First-principles data

compound  symmetry  method  cohesive energy correction ΔE_coh from AFQMC [eV per atom]
Cd2AgF5  P3m1, trigonal  AFQMC on cohesion (against r2SCAN)  -0.10
α-lithium oxide  -  AFQMC on cohesion (against r2SCAN)  0.04
Ca4NH5  P-3m1  AFQMC on cohesion (against r2SCAN+rVV10)  -0.27
MgSb2Te4  R-3m, rhombohedral  AFQMC on cohesion (against r2SCAN+rVV10)  -0.10
NaCl-type barium telluride  -  AFQMC on cohesion (against r2SCAN)  -0.04
ZnAlON  Pmn21  AFQMC on cohesion (against r2SCAN)  0.02
B1 magnesium selenide  -  AFQMC on cohesion (against r2SCAN)  0.01
beryllium selenate (BeSeO4)  I-4, tetragonal  AFQMC on cohesion (against r2SCAN)  -0.03